Computed values

Within Stillinger-Weber (force field), a nanosheet of MoSeTe (+4.8% equibiaxial in-plane strain) is found to have an energy relative to the unstrained cell of 51.47 meV/atom and a mean in-plane stress, positive in tension of 4.528 N/m.